| Formula | Space group | Case | Theory | Remark | Result |
|---|---|---|---|---|---|
| ordered Sn0.5Ge0.5Sb | R3m, rhombohedral | (11-20) surface, 9.7 Å film | DFT (PBE) | doubtful | mean density of states in a window of roughly ±0.2 eV centred on E_F 0.318 states/eV per atom |
| GeSn2S3Se3 | Cm, monoclinic | 2D slab, 1 layer | r2SCAN meta-GGA | - | computed band gap E_g 0.88 eV |
| ordered Si1.5Ge1.5N4 | Pm, monoclinic | In incorporated on the Ge sublattice (In(Ge)) (site 2 of 3), 1 in 6 | HSE06 hybrid DFT | - | computed widest gap in the density of states around E_F 3.609 eV; computed E_gap (HOMO-LUMO) 0.000 eV |
| Ga2AlP2As | P3m1, trigonal | (11-20) surface, 3.9 Å film | HSE06@PBE | - | computed band gap E_g 2.57 eV |
| BiSbSe2Te | R3m | sheet, 3 layers | DFT-LDA | doubtful | ionization energy 5.78 eV |
| BiAsSeTe2 | R3m, rhombohedral | 2D slab, 2 layers | optB86b-vdW | doubtful | electron affinity (EA) 4.73 eV |
| AlIn5N6 | P31m, trigonal | - | DFT (PBE) | doubtful: it includes the strain energy of another functional's geometry | alloy formation enthalpy from the P63mc parent compounds AlN and InN 20.65 meV/atom |
| CoAl7 | P2/m, monoclinic | (110) surface, 7.2 Å film | PET-OMat-S (machine-learned potential) | - | surface formation energy 0.81 J/m² |
| Cu2Sb | P4/nmm | (001) surface, 18.4 Å film | DFT (PBE) | - | WF 4.41 eV |
| Cs2CoNiCl6 | P-3m1 | - | DFT (PBEsol) | doubtful | computed widest gap in the density of states around E_F 0.430 eV |
| TaMo3N4 | P-3m1 | neutral C interstitial, 32-atom cell, from the pure elements | DFT (PBE) | - | formation energy E_f 3.89 eV |
| ZnCdNi4O8 | F-43m | - | DFT (PBEsol) | - | formation energy from the elements -0.94 eV per atom |